DFT results

## TiO2 (Pnma), (001) surface, 13.6 Å film
DFT (PBEsol) results
surface energy: 0.8 J/m2
measured: TiO2 (rutile, P42/mnm): mean surface energy = 2.2 J/m² (surface enthalpy)

## La4Pd4Zn3Sn (Pm)
hybrid DFT (HSE06) results
formation energy: -0.9 eV/atom

## BaTa2S6 (C2/m, #12)
hybrid DFT (HSE06) results
formation energy: -1.2 eV/atom

## La10Sn4O3 (I4/mmm, #139), neutral lanthanum self-interstitial, periodic cell with 34 atoms
DFT (PBEsol) results
density of states within about 0.4 eV of the Fermi level: 0.839 states/eV per atom

## ordered Sc0.5In0.25Al0.25N (P4/mmm, #123), neutral scandium antisite on the aluminum site, 32-atom supercell, elemental reference states
hybrid DFT (HSE06) results
remark: doubtful: it includes the strain energy of another functional's geometry
formation energy: -2.2 eV

## zinc-blende mercuric selenide, substitutional zinc on the mercury site, 1 in every 16 substituted
OFR2 results
substitution energy: -1.0 eV

## Ta3W2Fe (P4/mmm, #123), neutral iron vacancy, periodic cell with 24 atoms
DFT (PBEsol) results
density of states within about 0.4 eV of the Fermi level: 0.700 states/eV per atom
spin polarisation near the Fermi level: 3.97 %
net spin moment of the cell: 0.934 μB
largest spin moment on one atom: 0.854 μB

## rhombohedral tungsten disulphide, isolated sheet, 1-layer
r2SCAN+rVV10 results
electron affinity: 4.0 eV

## CsK2Sb (potassium cesium antimonide) (Fm-3m, #225), substitutional radium on the cesium site, 1 in every 8 substituted
LAK results
remark: doubtful: it includes the strain energy of another functional's geometry
substitution energy: 1.0 eV

## La2Rh2Au (P4/mbm, #127), neutral lanthanum self-interstitial, 30-atom supercell, elemental reference states
hybrid DFT (HSE06) results
remark: doubtful: it includes the strain energy of another functional's geometry
formation energy: 2.0 eV

## Ti3Fe2Ru4Si3 (Imm2)
DFT (r2SCAN) results
formation energy: -0.8 eV/atom

## Ti2NbZn (P4/mmm), neutral Ti vacancy, 32-atom cell, from the pure elements
DFT (PBEsol) results
formation energy: 2.4 eV

## ZrAg2In (Fm-3m, #225), neutral indium vacancy, periodic cell with 32 atoms
DFT-LDA results
density of states within about 0.4 eV of the Fermi level: 0.399 states/eV per atom

## CrSeBr (chromium selenide bromide), substitutional antimony on the selenium site in a sheet, 1 in every 12 substituted
r2SCAN+rVV10 results
remark: doubtful
ionization energy: 6.0 eV

## B8As3P5 (Cm, #8)
hybrid DFT (HSE06) results
energy of mixing from BP and BAs in the P63mc structure: 10.43 meV/atom

## RhCoPt2 (R-3m, #166)
DFT-LDA results
net magnetic moment: 0.5 μB/atom

## ordered Hf0.5Ti1.5C (P63/mmc, #194), neutral nitrogen at an interstitial site, periodic cell with 48 atoms
DFT (r2SCAN) results
largest shift of a host atom: 0.144 Å

## (001) CaZnO2 surface (Pnma, #62), slab thickness = 5.3 Å
DFT (PBEsol) results
electron affinity: 3.3 eV

## (11-20) K2CuIrH6 surface (P-3m1, #164), slab thickness = 8.4 Å
MACE-MPA-0 (machine-learned potential) results
surface energy: 0.3 J/m2

## (110) MgRu2Al3 surface (P4/mmm, #123), slab thickness = 8.7 Å
DFT (PBEsol) results
surface energy: 1.9 J/m2

## delta-Pd2Al3 (P-3m1), Ge substituting for Al (11-fold site), 1 in 27
DFT (r2SCAN) results
density of states within about 0.4 eV of the Fermi level: 0.224 states/eV per atom

## Au6In2Sn (C2/m, #12), neutral gold vacancy (next to 5 Au, 4 In and 1 Sn), periodic cell with 27 atoms
hybrid DFT (HSE06) results
density of states within about 0.4 eV of the Fermi level: 0.279 states/eV per atom

## Zr2TiNbN4 (P4mm, #99), substitutional carbon on the nitrogen site (next to 4 Nb, 1 Ti and 1 Zr), 1 in every 16 substituted
DFT (PBEsol) results
density of states within about 0.4 eV of the Fermi level: 0.377 states/eV per atom

## CdGa2SnO6 (C2/c, #15), substitutional indium on the tin site, 1 in every 4 substituted
DFT (r2SCAN) results
net spin moment of the cell: 1 μB
largest spin moment on one atom: 0.254 μB

## MgCrPd6 (Pmmm), V substituting for Cr, 1 in 4
hybrid DFT (HSE06) results
remark: doubtful
net spin moment of the cell: 4.555 μB

## (110) Y8Ag2Ga surface (C2/m, #12), slab thickness = 9.8 Å
SCAN+rVV10 results
density of states within about 0.2 eV of the Fermi level: 1.246 states/eV per atom

## Y3PdAg2 (P-3m1), Li substituting for Pd, 1 in 6
DFT (r2SCAN) results
substitution energy: 1.8 eV

## Ni4Zn (I4/m), (100) surface, 8.3 Å film
optPBE-vdW results
remark: doubtful: it includes the strain energy of another functional's geometry
surface energy: 2.2 J/m2

## (11-20) ordered RhZn2Ge0.5Si0.5 surface (P-6m2, #187), slab thickness = 8.1 Å
DFT (r2SCAN) results
work function: 4.7 eV

## (100) Mg5La6Ag surface (Cmmm, #65), slab thickness = 8.2 Å
BEEF-vdW results
remark: doubtful: it includes the strain energy of another functional's geometry
surface energy: 0.8 J/m2

## ordered Hf1.5Zr1.5ZnO (Cm, #8)
DFT (PBEsol) results
longitudinal speed of sound in a polycrystal: 5.109 km/s
transverse speed of sound in a polycrystal: 2.859 km/s
elastic Debye temperature: 374.6 K

## H2FePO5 (C2/c, #15)
PBEsol+DMFT results
remark: not the ground state
largest lasting moment of a d shell in the paramagnet: 4.733 μB
largest instantaneous moment of a d shell: 4.757 μB